HOTl in R$\bar{3}$m, rhombohedral by rev-vdW-DF2 => ρ 7.26 g/cm^3 [measured: HOTl (phase not stated): density = 7.44 g/cm³ (298 K)]
AuC$_{3}$N$_{3}$Ru in C2/m, monoclinic by r²SCAN => ρ 5.16 g/cm^3, E$_{coh}$ 5.39 eV/atom
CaFeO$_{3}$ in Imma, orthorhombic by r²SCAN+U => ρ 4.46 g/cm^3, E$_{compound}$ − E$_{competing}$ phases -14 meV/atom, D(E$_{F}$) 0.11 per eV per atom
Ba$_{2}$CdPbTl$_{2}$ in P3m1, trigonal by r²SCAN => ρ 8.10 g/cm^3, E$_{compound}$ − E$_{competing}$ phases 7 meV/atom, E$_{coh}$ 2.57 eV/atom, D(E$_{F}$) 0.07 per eV per atom
BaCa$_{2}$Cl$_{6}$ in C2/c, monoclinic by r²SCAN+rVV10 => ρ 2.92 g/cm^3, E$_{compound}$ − E$_{competing}$ phases 57 meV/atom, E$_{coh}$ 4.44 eV/atom
Cu$_{2}$GeTe$_{3}$ in Imm2, orthorhombic by HSE06 => ρ 5.95 g/cm^3, E$_{compound}$ − E$_{competing}$ phases -6 meV/atom [measured: Cu2GeTe3 (phase not stated): density = 5.92 g/cm³]
Bi$_{2}$Cl$_{9}$Fr$_{3}$ in R3m, rhombohedral by r²SCAN+rVV10 => ρ 5.03 g/cm^3, E$_{compound}$ − E$_{competing}$ phases 8 meV/atom
KNa$_{5}$O$_{3}$ in P2$_{1}$/m, monoclinic by PBE => ρ 2.26 g/cm^3, E$_{coh}$ 2.88 eV/atom
RbAu3Se2 in P-3m1 by PBE => ρ 7.19 g/cm^3, E$_{compound}$ − E$_{competing}$ phases -40 meV/atom, E$_{coh}$ 2.98 eV/atom
Co2FeO4 in I41/amd by r²SCAN+U => ρ 5.43 g/cm^3, E$_{compound}$ − E$_{competing}$ phases 81 meV/atom, D(E$_{F}$) 0.23 per eV per atom
BaCoS2 in Cmcm by r²SCAN+rVV10 => ρ 4.63 g/cm^3, E$_{compound}$ − E$_{competing}$ phases -1 meV/atom, E$_{coh}$ 4.82 eV/atom
AsCuMg in P$\bar{6}$2m, hexagonal by r²SCAN => ρ 5.60 g/cm^3, E$_{compound}$ − E$_{competing}$ phases 30 meV/atom, E$_{coh}$ 3.24 eV/atom, D(E$_{F}$) 0.02 per eV per atom
FeP2O6 in I4122 by r²SCAN+U => ρ 1.37 g/cm^3
AlInSb$_{2}$ in I$\bar{4}$2d, tetragonal by r²SCAN => ρ 4.98 g/cm^3, E$_{compound}$ − E$_{competing}$ phases 1 meV/atom, E$_{coh}$ 3.03 eV/atom
CdCl2-type Cl$_{2}$Mn by r²SCAN+U => ρ 2.88 g/cm^3, E$_{compound}$ − E$_{competing}$ phases -342 meV/atom [measured: density = 2.977 g/cm³ (scacchite, given as specific gravity)]
CeIr$_{4}$O$_{12}$Os$_{3}$ in P$\bar{1}$, triclinic by r²SCAN+U => ρ 12.26 g/cm^3
Yb4As2O in I4/mmm by r²SCAN => ρ 9.28 g/cm^3, E$_{compound}$ − E$_{competing}$ phases 21 meV/atom, E$_{coh}$ 4.28 eV/atom, D(E$_{F}$) 0.14 per eV per atom
rock-salt AgCl in Fm$\bar{3}$m, cubic by r²SCAN+rVV10 => ρ 5.72 g/cm^3, E$_{compound}$ − E$_{competing}$ phases -49 meV/atom, E$_{coh}$ 2.91 eV/atom [measured: density = 5.556 g/cm³ (chlorargyrite, printed as specific gravity), cohesive energy = 127 kcal/mol (six-coordinate structure)]
Li2CrVO4 in Imma by r²SCAN+U => ρ 4.26 g/cm^3, E$_{compound}$ − E$_{competing}$ phases 7 meV/atom
BCo$_{5}$Si$_{2}$ in I4/mcm, tetragonal by PBE => ρ 7.44 g/cm^3, E$_{compound}$ − E$_{competing}$ phases 57 meV/atom, E$_{coh}$ 5.43 eV/atom, D(E$_{F}$) 0.96 per eV per atom
S$_{3}$Sr$_{4}$Te in R$\bar{3}$m, rhombohedral by r²SCAN+rVV10 => ρ 4.04 g/cm^3, E$_{compound}$ − E$_{competing}$ phases 31 meV/atom, E$_{coh}$ 4.78 eV/atom
BGe$_{3}$P$_{4}$Rh in P1, triclinic by r²SCAN => ρ 5.12 g/cm^3, E$_{compound}$ − E$_{competing}$ phases 52 meV/atom, E$_{coh}$ 4.44 eV/atom
Cs$_{4}$KMnS$_{4}$ in C2/c, monoclinic by PBE => ρ 3.22 g/cm^3, E$_{compound}$ − E$_{competing}$ phases 20 meV/atom, E$_{coh}$ 2.99 eV/atom
HfAuAl in R3m by r²SCAN => ρ 11.63 g/cm^3, E$_{coh}$ 5.05 eV/atom, D(E$_{F}$) 0.17 per eV per atom
Cs$_{5}$F$_{15}$Pb$_{3}$ in R3m, rhombohedral by r²SCAN+rVV10 => ρ 5.70 g/cm^3, E$_{compound}$ − E$_{competing}$ phases 23 meV/atom, E$_{coh}$ 3.84 eV/atom
BRe$_{3}$ in Cmcm, orthorhombic by r²SCAN => ρ 19.20 g/cm^3, E$_{compound}$ − E$_{competing}$ phases -25 meV/atom, E$_{coh}$ 7.43 eV/atom, D(E$_{F}$) 0.54 per eV per atom [measured: density = 19.4 g/cm³]
perovskite MnVO3 in Pnma by r²SCAN+U => ρ 5.11 g/cm^3
Ni$_{2}$P$_{2}$Zr in I4/mmm, tetragonal by PBE => ρ 6.82 g/cm^3, E$_{compound}$ − E$_{competing}$ phases 94 meV/atom, E$_{coh}$ 5.40 eV/atom, D(E$_{F}$) 0.45 per eV per atom
CuF$_{6}$Sb in R$\bar{3}$, rhombohedral by r²SCAN+rVV10 => ρ 4.63 g/cm^3, E$_{compound}$ − E$_{competing}$ phases 61 meV/atom, E$_{coh}$ 3.73 eV/atom
CaMo$_{2}$NaO$_{6}$ in Pmc2$_{1}$, orthorhombic by r²SCAN => ρ 5.06 g/cm^3, E$_{compound}$ − E$_{competing}$ phases 26 meV/atom, E$_{coh}$ 5.56 eV/atom, D(E$_{F}$) 0.19 per eV per atom
Mn$_{2}$O$_{4}$Sr in P2$_{1}$/m, monoclinic by r²SCAN+rVV10 => ρ 5.44 g/cm^3, E$_{compound}$ − E$_{competing}$ phases 62 meV/atom, E$_{coh}$ 5.34 eV/atom
NbRh2Zn in Pmmn, no spin by r²SCAN => ρ 10.36 g/cm^3, E$_{coh}$ 5.22 eV/atom, D(E$_{F}$) 0.573 per eV per atom